Task: estimate the r2SCANh result for orthorhombic lead zirconate (remark: the crystal is unstable).
Answer: energy to give off solid PbO -0.20 eV per formula unit of PbO